Computed values

Crystal  Symmetry  Case  Method  Remark  Effective mass of electrons [m_e]  lab value
cubic TlSrLaWO6  F-43m, cubic  keeping the KSrLaWO6 lattice  DFT (PBE)  -  0.65  -
tetragonal Mg2SnSiN4  I-4, tetragonal  -2% equibiaxial strain in (001)  PBE+D3  -  0.27  -
monoclinic lanthanum tantalum niobium oxide (La2TaNbO8)  P2, monoclinic  -  vdW-DF2  -  2.32  -
monoclinic CaHBO3  P2_1/c, monoclinic  +1% equibiaxial strain in (001)  DFT (PBE)  -  0.52  -
ZrO2  P42/nmc  -1.2% biaxial strain in the (110) plane  mBJ  -  0.99  -
orthorhombic InB7N8  Cmm2, orthorhombic  -  DFT (LDA)  -  0.72  -
rhombohedral lead hafnium titanium oxide (Pb2HfTiO6)  R3m, rhombohedral  -  rSCAN  -  1.24  -
trigonal GaBPSb  P3m1, trigonal  -  PBEsol+D3(BJ)  doubtful  0.37  -
orthorhombic MgPb2S2Se  Imm2, orthorhombic  -  GLLB-SC  -  0.27  -
Ba2ZrSnO6  P4/mmm  -  DFT (PBE)  -  0.31  -
trigonal ordered Hg0.25Zn0.75S  P3m1, trigonal  -  mBJ  -  0.27  -
orthorhombic ordered Hf0.25Ti0.75O2  Cmmm, orthorhombic  -0.75% equibiaxial strain in (010)  GFN1-xTB (tight binding)  doubtful  1.37  -
YSc2In2N5  R3m  +1.5% uniaxial strain along [11-20]  DFT (r2SCAN)  doubtful  0.58  -
monoclinic ordered Sc0.875In0.125N  P2/m, monoclinic  -3.6% [001] uniaxial strain, lateral dimensions fixed  DFT (PBE)  doubtful: the gap is so narrow that the bands may be inverted  0.24  -
orthorhombic niobium(V) oxide  Pmmn, orthorhombic  +2.25% equibiaxial strain in (010)  DFT (r2SCAN)  -  0.83  unstrained Nb2O5 (phase not stated): electron mass = 3 m_e (density-of-states)
Sc2AlN3  Immm  +0.5% biaxial strain in the (001) plane  MS2  doubtful  0.33  -
Ga2YBN4  Pm  -  DFT (r2SCAN)  -  0.22  -
rhombohedral rubidium mercury phosphide (Rb4HgP2)  R-3m, rhombohedral  keeping the K4HgP2 lattice  rev-vdW-DF2  -  0.28  -
BaSc2TiO6  Imm2  -  DFT (PBEsol)  -  3.29  -
antimony sulfide  -  freestanding sheet, biaxial in-plane strain ε = -1.5%  optB88-vdW  -  0.21  -
monoclinic scandium aluminum gallium nitride (Sc4AlGaN6)  C2/m, monoclinic  +2.4% equibiaxial strain in (001)  DFT (PBE)  -  0.38  -
trigonal ordered AlSe0.5S0.5  P3m1, trigonal  +1.5% equibiaxial strain in (0001)  PBE+D3(BJ)  -  0.50  -
rhombohedral tantalum molybdenum oxide (Ta2Mo2O11)  R-3m, rhombohedral  -  r2SCAN+D3(BJ)-ATM  -  0.74  -
rhombohedral yttrium aluminum gallium oxide (Y2AlGaO6)  R3, rhombohedral  -  DFT (PBEsol)  -  0.42  -